Calculated properties

r2SCAN + T-matrix and Boltzmann transport predicts that a cobalt-on-aluminum substitution in wurtzite AlN in P63mc, no. 186 (neutral defect with 4 unpaired electrons, concentration 1 × 10²⁰ cm⁻³, directionally averaged) (remark: this method missed its lab check; leaves out scattering by the defect's spin or reorientation) has a reduction of the lattice thermal conductivity at 300 K of 49 % and an added thermal resistivity at 300 K of 2.8 m K/kW.
PBEsol ΔSCF on r2SCAN+rVV10 geometries gives a C atom (bonded to 2 C and O) of intact adsorbed acetylacetone (enol) on bare Ge(100) in the p(2×2) buckled-dimer reconstruction (coverage 0.78 × 10¹⁴ cm⁻²) (remark: not checked against measurements; less sure, as electrons probably drifted into a level that the hole pulls down) a core-level C 1s binding-energy shift (relative to C bonded to O and 2 C in gaseous Hacac, 1.25, 1.43 and 1.50 Å from its heavy neighbours) of -2.47 eV.
harmonic transition-state theory on rev-vdW-DF2 gives the reaction H2O* → OH* + H* on Si-terminated tetragonal WSi2(112) (remark: this method missed its lab check on barriers) a log10 of the forward rate constant in s⁻¹ (200 °C) of 9.5, a log10 of the forward rate constant in s⁻¹ (300 °C) of 9.9, a log10 of the forward rate constant in s⁻¹ (400 °C) of 10.2, a log10 of the backward rate constant in s⁻¹ (300 °C, per site at unit coverages) of -3.5 and a log10 of the reaction probability per collision from the gas (300 °C) of -1.8.
r2SCAN+rVV10 predicts that w-BN with a 180° domain wall on (11-20) ({11-20} inversion domain boundary, biaxially strained by -4% in the plane normal to [0001]) (remark: this method missed its lab check) has an expansion across the wall of 2 pm.
HSE06 hybrid DFT predicts that interstitial O in a stack of amorphous SiO2 between Mo(110) electrodes with 1.8 more O per nm² (1.4 Å from the electrode's outer plane at interface 2, 8.9×10¹³ per cm²) (remark: one site in one model; includes a wider rearrangement of the stack; not checked against measurements) has a formation energy at the electrode's Fermi level (against O2 molecules) of -4.05 eV.
ωB97M-V/SMD//B3LYP-D4 gives the first intermediate in the aqueous cleavage of the Si-N bond of Si(NHSiH3)2(OH)-NHSiH3 (a cluster model of silicon nitride) by water (helped by ethylenediamine) (3 further explicit waters, etchant at 1 mol/L, associative path; at this point: adduct) a Si-N Wiberg bond order (bond to the leaving group) of 0.74, an intrinsic atomic orbital charge on the central Si of 1.73 e and an intrinsic atomic orbital charge on the leaving N of -1.17 e.
r2SCAN on r2SCAN+rVV10 geometries predicts that an O atom (in CO; bonded to C) of reacted CoCp(CO)2 (split into C6H5CoO (on Ru) and CO (on Ru)) on adsorbate-free Ru(0001) (coverage 0.99 × 10¹⁴ cm⁻²) (remark: other products may be lower) has a Bader charge of O (ground state) of -1.16 e, a Bader charge of O (with the core hole, counting its charge) of -0.73 e and an adsorbate's gain of Bader electrons with the core hole (which overstates the charge transfer) of 0.99.
ωB97M-V/C-PCM//B3LYP-D4 with no outer waters and a literature proton hydration energy predicts that the proton dissociation step [Ru(NH3)3(H2O)3]^3+ <=> [Ru(NH3)3(OH)(H2O)2]^2+ + H^+ in water (remark: the same calculation in ωB97M-V/SMD missed its lab check) has a pKa at 25 °C of -8.7.
RPBE//r2SCAN+rVV10 gives the reaction H(surface) + HCl(g) → Cl(surface) + H2(g) on H-terminated Si(111) (one H per top Si atom) with 7.8 H per nm² replaced by Cl (1.15 nm² slab cell) (remark: r2SCAN+rVV10 missed its lab check on metals) a mean reaction energy (from zero up to this coverage) of -0.52 eV and a mean reaction energy (from 5.2 per nm² up to this coverage) of -0.41 eV.
r2SCAN (VASP) gives Zn on Ga's site at the intrinsic stacking fault on (111) in GaP in F-43m, no. 216 (q = -1, with respect to the same defect in the bulk on the polar fault's low-energy side) (remark: not checked against measurements; uncertain by about 0.005 eV from the potential step across the fault) a site energy (0.4 Å from the fault's middle towards the cation face, in hexagonal stacking) of 0.010 eV, a site energy (2.8 Å from the fault's middle towards the anion face, in hexagonal stacking) of 0.002 eV, a site energy (3.6 Å from the fault's middle towards the cation face, in cubic stacking) of 0.011 eV, a site energy (5.9 Å from the fault's middle towards the anion face, in cubic stacking) of 0.004 eV and a site energy (9.9 Å from the fault's middle towards the cation face, in cubic stacking) of -0.001 eV.
harmonic transition-state theory on r2SCAN+rVV10//rev-vdW-DF2 predicts that CO2* -> CO* + O* on δ-Ni2Si(100) with Ni termination, in the b < a < c setting (remark: the same calculation in rev-vdW-DF2 missed its lab check on barriers) has a log10 of the forward rate constant in s⁻¹ (200 °C) of 6.6, a log10 of the forward rate constant in s⁻¹ (300 °C) of 7.7, a log10 of the forward rate constant in s⁻¹ (400 °C) of 8.5, a log10 of the backward rate constant in s⁻¹ (300 °C, per site at unit coverages) of -1.5 and a log10 of the reaction probability per collision from the gas (300 °C) of -2.6.
HSE06//r2SCAN+rVV10 predicts that the reaction HCl(g) → HCl(surface, split or whole) on rearranged, initially bare monoclinic HfO2(001) surface at an adsorbed HCl coverage of 2.8 nm⁻² (1.05 nm² slab cell) (remark: not checked against measurements) has a mean reaction energy (from zero up to this coverage) of -1.81 eV and a mean reaction energy (from 0.9 per nm² up to this coverage) of -1.46 eV.